Calculations on the recoil ejection of NH3 from the surface of AlN(0001) with NH<sub>2</sub> on three in four of the top Al atoms and NH<sub>3</sub> on the rest (single trajectory, recoil energy 2.618 eV, whole NH<sub>3</sub> group kicked along the outward surface normal, 1 N–Al bond to the surface, group's N atom 0.61 Å below the topmost atom, 1.00 nm² cell, 0 K) with r2SCAN molecular dynamics (remark: may be off, as the trajectory didn't conserve energy well) yield a kinetic energy of the NH3 along the normal (at 154.3 fs) of 0.16 eV.